Computed values

gaseous CHFClBr, name: bromochlorofluoromethane by CCSD(T)//ωB97X-D3(BJ) (remark: not checked against measurements; not a one-electron transition, so may not be a spectrum's first strong band) → E(neutral) − E(anion) at the optimised anion geometry (weakly bound fragments) 3.81 eV
a single Zn adatom on bare TiN(100) by r²SCAN+rVV10 (remark: the program warned about an electronic state) → nearest-neighbor N distance at the lowest-energy site 2.30 angstrom, adsorption height at the most stable site, measured from the clean surface's topmost atom 2.25 angstrom, Bader partial charge at the energetically preferred site -0.09 e, absolute value of the Hirshfeld-projected spin moment on the adatom, most stable site 0.00 μ_B
Ce-doped tetragonal ZrO$_{2}$ (P42/nmc) with 6.25% of the cation sites substituted, film constrained in plane to the (111) net of the polar phase, biaxially strained by +3%, own lowest-energy orientation, alloy modeled by one Zr$_{30}$Ce$_{2}$O$_{64}$ SQS by DFT-LDA (remark: not checked against measurements; the tetragonal cell is distorted, and is tetragonal only on average) → ε$_{∞}$ (mean) 5.65
A15 Mo3Sn (space group Pm-3n) by LAK (remark: not checked against measurements) → ρ₀λ figure of merit in the constant-mean-free-path approximation 9.83 ×10⁻¹⁶ Ω m²
shorted FeCAP made of (001)-oriented Pca21 Hf$_{0.5}$Zr$_{0.5}$O$_{2}$ and Ir(111) electrodes, 8-cation-layer film, cation-ordered, fcc Ir electrodes strained to the film's lattice, monodomain, sharp interfaces, polarization referenced to the cubic fluorite phase by r²SCAN+rVV10 (remark: not checked against measurements) → average out-of-plane polar cation–anion displacement in the bulk 0.29 angstrom
atomic Cl adsorbed on Mo(110), with half a layer of O in threefold hollows (2×1), coverage 0.89 per nm² by RPA@PBEsol//r²SCAN+rVV10 (remark: not checked against measurements) → ΔE$_{ads}$ (negative means binding) -3.39 eV
fragmentation of adsorbed SiIN(CH$_{3}$)$_{2}$ into N(CH$_{3}$)$_{2}$ and SiI adspecies on Si-terminated TaSi$_{2}$(10-12) by harmonic transition-state theory on optB88-vdW//rev-vdW-DF2 (remark: the same calculation in rev-vdW-DF2 missed its lab check on barriers) → decadic logarithm of the forward rate coefficient in s⁻¹ at 200 °C 9.0, decadic logarithm of the forward rate coefficient in s⁻¹ at 300 °C 9.8, decadic logarithm of the forward rate coefficient in s⁻¹ at 400 °C 10.4, log10 k$_{b}$ (s⁻¹ per site, unit coverages) at 300 °C 7.9
aqueous conversion of [In(C6H6O7)(H2O)4]⁺ (capped trigonal prismatic, singlet, ligand bound by 1 alcohol OH and 2 carboxyl O, protonated at carboxyl O and coordinated alcohol O) to [In(C6H6O7)(H2O)3]⁺ (octahedral, singlet, ligand bound by 1 alcohol OH and 2 carboxyl O, protonated at carboxyl O and coordinated alcohol O), balanced by liquid water; ligand, in any protonation state: citrate by ωB97M-V/SMD//B3LYP-D4 with 12 explicit outer waters and a learned potential's vibrations (remark: not checked against measurements; unsure by about 10 kJ/mol) → change in standard Gibbs free energy at 25 °C 19.0 kJ/mol
gas-phase reaction Al(hfac)(CH3)2 → Al(hfac)(CH3) + CH3, hfac: hexafluoroacetylacetonate by a collision-limit estimate on CCSD(T)//PBE0-D3(BJ) with Lindemann falloff (remark: not checked against measurements) → log10(k$_{max}$ / s⁻¹) at 300 °C in 100 Pa N$_{2}$, with k$_{max}$ an upper bound on the rate constant -4.5
Ni-site vacancy at the Si-terminated surface of the MnP-type NiSi(101) slab, surface atoms repositioned to the most stable arrangement identified in the cell of the ideal termination by r2SCAN meta-GGA (remark: not checked against measurements; may depend on the cell's size; this form of the face wouldn't be stable in equilibrium) → 300 °C effective formation energy referred to the bulk crystal at stoichiometry -0.28 eV
H$_{3}$O⁺-mediated Al–O bond hydrolysis in Al(OH)$_{2}$(H$_{2}$O)–OAl(OH)$_{2}$(H$_{2}$O) (Al$_{2}$O$_{3}$ cluster model) in aqueous solution, 3 additional explicit water molecules, 1 M etchant, hydrolysis by PBE0-D3(BJ)/SMD//B3LYP-D4 (remark: this method missed its lab check; the change with temperature is unreliable; the metal has fewer neighbors than in many solids, so may react far more easily than its film; the metal may hold too few waters; ωB97M-V's barriers on metals are below measured ones; forms with a further bridge, which can be much lower, were left out) → decadic logarithm of the Eyring–Polanyi rate per bond in s⁻¹ at 80 °C with etchant at 1 mol dm⁻³ 5.1, decadic logarithm of the Eyring–Polanyi rate per bond in s⁻¹ at 160 °C with etchant at 1 mol dm⁻³ 6.2
Ir_6 cluster on the clean W-terminated WC(0001) surface, adsorbed without reacting with the surface by GGA-PBEsol (remark: the same calculation in r2SCAN+rVV10 missed its lab check; a larger cell may hold a lower, longer shape) → energy of the heaped or upright form less the flat-lying form 2.69 eV
amorphous phase of In-Ga-Zn-O with 2:1:1 cation stoichiometry, In atom (neighbours O at 2.07, 2.11, 2.15 and 2.22 Å; nearest metal In at 3.12 Å; 2.15 Å from the defect) with the most spin in its sphere at an O vacancy (charge +1; the missing O was bonded to 2 In and 2 Zn; nearest metals In at 2.1 Å, Zn at 2.2 Å, In at 2.3 Å, Zn at 2.5 Å and Zn at 3.5 Å) by r2SCAN meta-GGA (remark: a learned potential made the glass; it may ionize in a larger cell; this form is never the stable one in HSE06) → s-like net spin within the atom's PAW radius 0.055 electrons, p contribution to the atom's net spin in its projector augmented-wave (PAW) sphere 0.034 electrons, on-site d spin population (PAW sphere) 0.010 electrons
gas-phase reaction SiH2(NMe2)2 + NH3 → SiH2(NH2)(NMe2) + HNMe2 by transition-state theory on r²SCAN-D4//PBE0-D3(BJ) (remark: not checked against measurements; the barrier from the reactants' complex may be much higher) → log10 k$_{eff}$ (s⁻¹) per molecule at 100 Pa co-reactant pressure and 200 °C -8.8, log10 k$_{eff}$ (s⁻¹) per molecule at 100 Pa co-reactant pressure and 300 °C -7.0, log10 k$_{eff}$ (s⁻¹) per molecule at 100 Pa co-reactant pressure and 400 °C -5.7
hydroxyl-covered monoclinic ZrO$_{2}$(-111) with a bridging OH density of 4.5 × 10¹⁴ cm⁻², surface Zr atom (bonded to 6 O; 1.4 Å below the adsorbate-free surface's top heavy atom) beside the adsorbed product of the step OH* + MeSO3H → O3SMe* + H2O, θ = 0.75 nm⁻² by HSE06 ΔSCF on r²SCAN+rVV10 geometries (remark: its lab check passed, but had no case like this; its calibration, in a metal, may not carry over; the product may have lower forms; less sure for a transition metal in a compound) → Zr 3d5/2 core-electron binding energy (CEBE) from the adsorbate-free substrate's vacuum level on a scale anchored to one measured line 186.55 eV
the reaction Ni(CO)4* → Ni(CO)3* + CO* on Al/Ni-terminated NiAl(110) by harmonic transition-state theory on r²SCAN+rVV10//rev-vdW-DF2 (remark: the same calculation in rev-vdW-DF2 missed its lab check on barriers) → decadic logarithm of the forward rate coefficient in s⁻¹ at 200 °C 10.4, decadic logarithm of the forward rate coefficient in s⁻¹ at 300 °C 10.8, decadic logarithm of the forward rate coefficient in s⁻¹ at 400 °C 11.0, log10 k$_{b}$ (s⁻¹ per site, unit coverages) at 300 °C -4.2, reactive sticking coefficient at 300 °C (log10) -0.2
surface reaction SiH$_{2}$F* → SiHF* + H* on the Si-terminated MnP-type RhSi(011) surface (axes b < a < c) by optB88-vdW//rev-vdW-DF2 (remark: not checked against measurements) → reaction energy E$_{rxn}$, non-interacting separate adsorbates -0.22 eV
amorphous phase of In-Ga-Zn-O with 1:3:6 cation stoichiometry, Zn atom (bonded to 4 O; 3.07 Å from the defect) at an O vacancy holding one H (charge -1; as H on metal; the missing O was bonded to 2 In, 1 Ga and 1 Zn; nearest metals In at 2.0 Å, Zn at 2.0 Å, Ga at 2.5 Å, In at 2.6 Å and Zn at 3.1 Å) by LAK on r²SCAN geometries (remark: such values missed their lab check; a learned potential made the glass; the structure isn't a minimum in HSE06; metals trap two of the electrons, and in HSE06 such forms are almost never as stable as charge +1; includes a lasting rearrangement of the glass) → ⁶⁷Zn quadrupolar coupling constant C_Q -16.7 MHz
Si, Ir$_\text{i}$ defect, total spin moment of 0 μB in the +1 charge state and 1 μB in the 0 charge state by HISS (remark: the spin is unsure; other motions may carry the capture; such barriers missed their lab check, and real ones can be far lower) → Marcus activation energy for electron capture by the defect in charge state +1 1.24 eV
HfRuSi (space group P-62m), r2SCAN structure by LAK → ρ₀λ product along a (constant mean free path approximation) 46.8 ×10⁻¹⁶ Ω m², ρ₀λ product along c (constant mean free path approximation) 6.58 ×10⁻¹⁶ Ω m², ρ×λ figure of merit (constant mean free path, from the isotropic average of the conductivity tensor) 15.4 ×10⁻¹⁶ Ω m²
gas-phase reaction WOCl4 → WCl4 + O by r²SCAN+rVV10//PBE0-D3(BJ) (remark: not checked against measurements) → reaction enthalpy Δ$_{r}$H at T = 298 K 611.4 kJ/mol
H_i in a-In-Ga-Zn-O (In:Ga:Zn = 1:4:1), 174-atom model no. 2 by r²SCAN + transition-state theory (remark: a learned potential made the glass; the activation energy is too high, to judge by measurements) → activation energy E$_{a}$ for diffusion of the defect with charge +1 between 100 and 400 °C 1.27 eV, base-10 logarithm of the diffusivity prefactor D$_{0}$ in cm²/s in the +1 charge state, 100–400 °C -1.6
TaN (space group #187), unsupported 0.73-nm-thick nanosheet with (11-20) faces, made, conduction along [0001] at 300 K, 5 atomic planes thick by PBEsol on rescaled r²SCAN geometries (remark: not checked against measurements; functionals differ widely on its moments) → width-normalised ballistic conductance for a chemical potential shift of -0.2 eV 6.08 G₀/nm, width-normalised ballistic conductance for a chemical potential shift of -0.1 eV 6.72 G₀/nm, width-normalised ballistic conductance for a chemical potential shift of +0.1 eV 5.95 G₀/nm, width-normalised ballistic conductance for a chemical potential shift of +0.2 eV 6.55 G₀/nm
(0001) surface of β-Si$_{3}$N$_{4}$ with 6.0 OH and 6.0 NH groups per square nanometre, HfI4 adsorbed, 1.50 nm² surface unit cell by transition-state theory on HSE06-D3(BJ)//r²SCAN+rVV10 (remark: not checked against measurements; includes a surface proton's move; the slab has a lower form) → Arrhenius activation energy for molecular desorption (250 °C) 1.87 eV, log10(k$_{des}$/s⁻¹) for molecular desorption at 150 °C -4.0, log10(k$_{des}$/s⁻¹) for molecular desorption at 250 °C 0.3, log10(k$_{des}$/s⁻¹) for molecular desorption at 350 °C 3.2, log10(k$_{des}$/s⁻¹) for molecular desorption at 450 °C 5.2